Simulation summary

gaseous LaCl3(thf)⁻, doublet, anion of: trichloro(tetrahydrofuran)lanthanum by ωB97X-D3(BJ) -> Hirshfeld spin population on the tetrahydrofuran ligand 0.08